First-principles data

OsAl [Pm-3m], Si migration by the vacancy mechanism, on Al's site, paired with a vacancy of Al / PBEsol on r²SCAN geometries (remark: not checked against measurements; in the lowest pair an atom of Os has filled the Al vacancy and left its own site empty) / solute–vacancy binding enthalpy at 0 K (positive when the pair is bound) 0.00 eV
Si–Ge bond cleavage in SiH2(OH)-Ge(SiH3)3 (a cluster model of SiGe) by F⁻ in aqueous solution, 3 further explicit waters, etchant at 1 mol/L, associative path / ωB97M-V/SMD//B3LYP-D4 (remark: this method missed its lab check; ωB97M-V's barriers for Ge and SiGe are far above those from measured etch rates) / Δ‡G at 25 °C (greatest increase from the reactants or any preceding local minimum) 32.8 kJ/mol / base-10 logarithm of the per-bond Eyring rate in s⁻¹ at 25 °C and an etchant concentration of 1 mol L⁻¹ 7.0 / decimal logarithm of the second-order Eyring rate coefficient per bond in dm³ mol⁻¹ s⁻¹ at 25 °C and infinite dilution 7.0
V2AlC [P63/mmc], Pd diffusion by exchange with a vacancy, on Al's site, paired with a vacancy of Al / optB86b-vdW on r²SCAN geometries (remark: not checked against measurements) / solute–vacancy binding enthalpy at 0 K (positive when the pair is bound) -0.10 eV
GaN(10-10), with one F on each top Ga and one H on each top N, O atom (in Cl2MoO2; bonded to Mo, and to Ga of the surface) of reacted MoO2Cl2 (turned into Cl2FMoO2 (with F from the slab, on F and Ga)), coverage 1.01 per nm² / r²SCAN on r²SCAN+rVV10 geometries (remark: other products may be lower) / ground-state Bader charge of O -1.09 e / QTAIM charge of O in the presence of the core hole, including the hole's charge -0.71 e / change in adsorbate Bader electron population from the ground state to the core-hole state (overestimates electron transfer) 0.29
otherwise clean GaP(001) 2×4 surface with mixed dimers, reaction AsH2C(CH3)3(g) + CH3* → AsHC(CH3)3* + CH4(g) (exchange with a surface group; the molecule's H atom bonds to the surface group's C atom, and the rest of the molecule stays on the surface) at a surface Ga atom, a neighbouring P bears H, 2.36 nm² cell / RPBE//r²SCAN+rVV10 (remark: not checked against measurements) / initial-state adsorption energy ΔE_ads (negative if energetically favourable) -0.06 eV / net energy change from isolated reactants to isolated products -0.41 eV / ΔE_rxn from separated reactants to products still adsorbed on the surface -0.36 eV / gaseous product desorption energy -0.05 eV
fcc-Rh(111)/rs-TaN(111)/fcc-Rh(111) with an N-terminated, 7-atomic-layer TaN film, listed from the bottom up, matched at 4:3:4 surface cells, strained by up to 0.1%, each crystal's close-packed rows turned from the last one's by 30° then 30°, the two leads aligned / PBEsol + Landauer transport (remark: the same calculation in r2SCAN missed its lab check on sharp joins of pure metals; an idealized interface; a layer is distorted or partly rebuilt) / RA product 15.7 fΩ m² / mean electron reflectance 97.2 % / Landauer conductance divided by cross-sectional area 0.06188 ×10¹⁵ S/m²
interstitial H near the interface of amorphous HfO2 on monolayer WSe2, 0.3 Å into the monolayer WSe2 from interface 2, bonded to 1 O at charge +1, bonded to 1 Se at charge -1 / r²SCAN+rVV10 (remark: one site in one model; shallow levels aren't counted; includes a wider rearrangement of the stack; the defect moves or rebonds away from this site; its depth differs with its charge) / q (stable for all E_F in the 1L-WSe2 gap) 1 e
m-HfO2(010) between Pt(111) electrodes, interstitial N (1.2 Å outside the electrode's outer plane; nearest its centre are N at 0.0 Å, Pt at 2.0 Å and Pt at 2.0 Å) in a stack / PBEsol on r²SCAN geometries (remark: atoms' shifts narrowly missed their lab check; one small model of the interface) / change in initial-state O 1s binding energy caused by the defect at one atom 3.1 Å from its centre 0.00 eV / defect-induced O 1s core-level binding energy shift (initial-state approximation, mean of 2 atoms at 3.3 Å from the defect centre) 0.01 eV / change in initial-state O 1s binding energy caused by the defect at one atom 3.4 Å from its centre -0.04 eV / defect-induced Pt 4f core-level binding energy shift (initial-state approximation, mean of 3 atoms at 3.5 Å from the defect centre) -0.08 eV / change in initial-state O 1s binding energy caused by the defect at one atom 3.7 Å from its centre -0.05 eV / change in initial-state O 1s binding energy caused by the defect at one atom 3.8 Å from its centre 0.07 eV
clean Rh(111) surface after uptake of 5.4 F atoms/nm², reaction HF(g) → F(surface) + 1/2 H2(g), 0.75 nm² cell / r²SCAN+rVV10 (remark: this method missed its lab check; r2SCAN+rVV10's magnetism here may be an artefact) / integral reaction energy at this coverage, averaged from zero coverage 0.00 eV
amorphous indium gallium oxide with an atomic In:Ga ratio of 1:1, O atom (neighbours Ga at 1.89 Å (which has 4 O), Ga at 1.89 Å (4 O), Ga at 1.98 Å (5 O)), defect-free, quenched sample 7, 1 eV broadening, energy scale calibrated to ZnO's measured peak / LAK with a full core hole on r²SCAN geometries (remark: not checked against measurements; a learned potential made the glass) / O K-edge absorption cross section at the 1st of 2 peaks 1.26 Mb / peak absorption cross section at the oxygen K edge (2nd peak out of 2) 0.88 Mb
reaction Ni(CH2CHCH2)(Cp)* → Ni(CH2CHCH)(Cp)* + H* on Al/Ni-terminated NiAl(110) precovered with 10.7 H per nm², 0.94 nm² cell / optB88-vdW//rev-vdW-DF2 (remark: the same calculation in rev-vdW-DF2 missed its lab check on clean surfaces' barriers; the barrier may be too high, as the path starts above the reactants' lowest state) / reaction barrier measured from the adsorbed reactant 1.30 eV / E_a,app (from the gas-phase reactant) 0.63 eV / ΔΔE_TS (covered − clean, each vs. gas phase) 0.26 eV
Al–Br scission step Al(CH3CH(CH2)CH3)2Br* → Al(CH3CH(CH2)CH3)2* + Br* on the Al-terminated D023 ZrAl3(110) slab / rev-vdW-DF2 (remark: this method puts whole depositions too far uphill) / reaction energy relative to isolated adsorbed species, without coadsorbate interactions -0.14 eV
amorphous indium gallium oxide with an atomic In:Ga ratio of 1:2, O atom (bonded to 3 Ga; 2.99 Å from the defect) at an O vacancy (charge 0; the missing O was bonded to 1 In and 2 Ga; nearest metals Ga at 1.7 Å, In at 1.8 Å, Ga at 2.4 Å, Ga at 3.4 Å and Ga at 3.4 Å) / HSE06 on r²SCAN geometries (remark: such values missed their lab check; a learned potential made the glass; it may ionize in a larger cell) / NQCC C_Q for ¹⁷O 6.25 MHz
Re at the coincidence interface of Cu(111) with N-terminated WC-type TaN(0001), substituting on the most compressed Cu site, one solute atom per 0.66 nm², matched at 4:3 surface cells, rotated by 30°, TaN strained by -0.6% and -0.6% / r2SCAN (remark: not checked against measurements; an idealized interface, with no sites tried inside the TaN) / E_seg vs. substitutional solute in bulk Cu (E_seg < 0: segregation favored) 0.44 eV
Si, Ga substitutional paired with a Te substitutional, net spin 0 μB at charge +1 and 1 μB at charge 0 / HISS (remark: depends on the cell's size; such values missed their lab check) / lattice relaxation energy in charge state +1, starting from the relaxed structure of charge state 0 0.02 eV / mean number of phonons emitted (Huang–Rhys factor) on relaxing in charge state +1 from the charge 0 geometry 1.0 / effective vibrational quantum ħΩ at charge +1 along the generalized coordinate Q between charge states +1 and 0 23 meV / lattice relaxation energy in charge state 0, starting from the relaxed structure of charge state +1 0.02 eV / mean number of phonons emitted (Huang–Rhys factor) on relaxing in charge state 0 from the charge +1 geometry 0.90 / effective vibrational quantum ħΩ at charge 0 along the generalized coordinate Q between charge states +1 and 0 20 meV
amorphous In-Ga oxide (In:Ga = 2:1), In atom (bonded to 6 O; 3.62 Å from the defect) at an O vacancy holding two H (charge 0; as two H on metals; the missing O was bonded to 1 In and 2 Ga; nearest metals Ga at 2.0 Å, Ga at 2.1 Å, In at 2.4 Å, In at 2.9 Å and Ga at 3.6 Å) / LAK on r²SCAN geometries (remark: such values missed their lab check, which had only other elements; a learned potential made the glass; the sign means little, as η is near 1) / ¹¹⁵In quadrupolar coupling constant C_Q -232 MHz
otherwise H-covered 4H-SiC(000-1) with bilayer steps, reaction H(g) + F* → HF(g) (abstraction by a radical) at a surface Si atom at a step's edge, a neighbouring Si bears H, 2.62 nm² cell / rev-vdW-DF2//r²SCAN+rVV10 (remark: not checked against measurements) / binding energy before reaction (negative if bound) -0.09 eV / reaction energy to the adsorbed product state, referenced to the separated reactants, before desorption 0.09 eV / product desorption energy 0.41 eV
diffusion of the interstitial H in bulk B20 CoSi / PBEsol (remark: the same calculation in r2SCAN missed its lab check) / migration activation energy 0.98 eV
HF/hexagonal La2O3(0001) at 3.3 HF nm⁻², from the clean surface, reaction HF(g) → HF(surface, split or whole), 1.20 nm² cell / HSE06//r²SCAN+rVV10 (remark: not checked against measurements; a rebuilt layer, which a real surface needn't reach) / integral reaction energy at this coverage, averaged from zero coverage -2.42 eV / interval-averaged reaction energy (coverage from 1.7/nm² to the current coverage) -3.11 eV
interstitial F in the Cu(110) subsurface, 1.8 F atoms/nm², most stable site 2.15 to 4.3 Å deep / rev-vdW-DF2 (remark: a whole plane shifted sideways, so it may depend on the slab's size; metastable, as a structure with a displaced host atom lies lower) / height of the fluorine atom over the uppermost atoms of the pristine surface -2.77 Å / nearest F–Cu separation 2.12 Å / Bader net atomic charge Q(F) -0.75 e
ceria (CeO2) [Fm-3m], Ca on Ce's site / HSE06 (remark: a further charge may be stable) / maximum stable charge state, q_max 2 e / lowest stable charge state q -2 e
amorphous In-Ga-Zn oxide (In:Ga:Zn = 1:3:6), Zn atom (bonded to 4 O; 3.09 Å from the defect) at interstitial H (charge +1; as a hydroxyl; nearest metals Zn at 2.4 Å, Zn at 2.4 Å, Zn at 2.5 Å, In at 2.8 Å and Ga at 2.8 Å) / LAK on r²SCAN geometries (remark: such values missed their lab check; a learned potential made the glass; includes a lasting rearrangement of the glass) / QCC C_Q for Zn-67 -16.7 MHz
AlN, Be dopant on an Al site paired with a Si dopant on an Al site, charge +1, spin 1/2, about Cs symmetry, nucleus: Si with 4 N at 1.77 to 1.78 Å, part of the defect, 4.97 Å from the atom with the most spin / HSE06 (remark: the isotropic part lacks core polarization) / ²⁹Si isotropic hyperfine coupling constant -0.55 MHz / axial component b of the ²⁹Si hyperfine tensor (A∥ = a + 2b) -0.35 MHz
amorphous Hf2Si2O5N2, reaction Si-N + HBr → Si-Br + H-N of one molecule with one Si-N bond, at one 1.78 Å bond picked for a low product and as typical, with the attacked Si bonded to 3 O and 1 N, and the leaving N to 3 Si at angles of 116° and 120° to the bond / r²SCAN+rVV10 (remark: not checked against measurements; a learned potential made the glass; other bonds change too; the search is unsure in glasses with a metal) / relative energy ΔE of the reactant complex (free gas + empty glass = 0) 2.50 eV
zinc-blende CdTe [F-43m], In on Cd's site next to interstitial H, charge 0, atom: Te with 1 In at 2.83 Å and 3 Cd at 2.86 to 2.87 Å, 2.8 Å from the defect / r²SCAN ΔSCF (remark: such values missed their lab check, which had only other elements) / E_B(Te 3d) − E_B(Te 3d, perfect crystal) 0.09 eV / initial-state Te 3d binding-energy shift with respect to the pristine crystal 0.13 eV / core-hole screening component of the tellurium 3d XPS chemical shift vs. the defect-free crystal -0.04 eV
product complex in the Mo(SiH3)I3 + SiH3I silylation channel of the gas-phase MoI4 + Si2H6 reaction, triplet / ωB97M-V//ωB97X-D3(BJ) (remark: not checked against measurements) / ΔH_298 with respect to the isolated reactants -11.4 kJ/mol
the aqueous cleavage of the Ga-O bond of Ga(OH)2(H2O)-OGa(OH)2(H2O) (a cluster model of Ga2O3) by NH3, 3 further explicit waters, etchant at 1 mol/L, a path on which the metal first binds the new group / ωB97M-V/SMD//B3LYP-D4 (remark: this method missed its lab check; includes the metal's uptake of water; the metal may hold too few waters; forms with a further bridge, which can be much lower, were left out) / Gibbs free energy change from the separated reactants to the bond-intact intermediate bearing a new non-water ligand on the metal center at 25 °C -20.5 kJ/mol / relative free energy of TS2 at 25 °C (Ga-O cleavage, separated reactants taken as zero) 3.1 kJ/mol
Cu monomer on Al(111) with a quarter of the first-layer atoms replaced by In / r²SCAN+rVV10 (remark: the adatom is metastable, as it's lower once it enters or rearranges the surface; the added element's arrangement is assumed) / minimum adatom–Al distance in the ground-state adsorption geometry 2.39 Å / elevation above the unadsorbed surface's outermost atom at the energetically lowest site 0.42 Å / Bader charge at the preferred adsorption site -1.33 e / adatom spin moment magnitude (Hirshfeld) at the preferred adsorption site 0.00 μB
complex of one oxygen vacancy and one added hydrogen atom near the boundary between an amorphous Al2O3 film and bixbyite-phase In2O3(001), 0.0 Å into the amorphous Al2O3 from interface 2 / r2SCAN (remark: one site in one model; includes a wider rearrangement of the stack; a lower structure may be missing; the passivant doesn't stay bonded at the defect; not checked against measurements) / binding energy relative to an isolated H atom (positive when bound) with the Fermi level at the valence band maximum of bixbyite In2O3 4.58 eV / binding energy relative to an isolated H atom with the Fermi level at midgap of bixbyite In2O3 (positive = bound) 3.75 eV
Cl-terminated Si0.5Ge0.5(100)-(2×1) (one Cl per dimer atom) after adsorption of 6.5 O atoms/nm², removal of one surface atom as SiCl2(g), 1.23 nm² cell / RPBE//r²SCAN+rVV10 (remark: not checked against measurements; a rebuilt layer, which a real surface needn't reach; an upper bound; one random arrangement of the alloy) / energy required for removal at the least strongly held site found, any ligands being taken from the surface 2.08 eV
quartz (SiO2) [P3221], Al dopant on a Si site paired with the Na interstitial, charge -1, spin 1/2, about C1 symmetry, nucleus: Al with 4 O at 1.71 to 1.78 Å, part of the defect, 3.24 Å from the atom with the most spin / HSE06 (remark: this charge is never the stable one) / e²qQ/h of ²⁷Al 6.72 MHz / electric field gradient asymmetry parameter 0.43 / Voronoi atomic spin population ρ 0.001 electrons
unterminated amorphous InGaZnO4, one impact of a neutral 35 eV Ar atom, incident along the normal, on a line that passes 0.86 Å from O 2.0 Å below the top and 1.02 Å from Zn 2.0 Å below the top, slab at 0 K / r2SCAN (remark: not checked against measurements; one trajectory, not a mean; a learned potential made the glass) / lasting change in total energy on going from the undisturbed target and free incident particle to the relaxed target plus any departed particles at rest 2.82 eV